Computed values

[HSE06] (101)-oriented yttrium selenide fluoride surface (P4/nmm), 10.1 Å film: ionization energy = 4.8 eV